AgCdICl2 (Cm)
functional: PBEsol
remark: doubtful: the cell and its end members may not have kept one structure
E_mix (ref. AgCdCl3 and AgCdI3, both C2/m): -0.050 meV atom⁻¹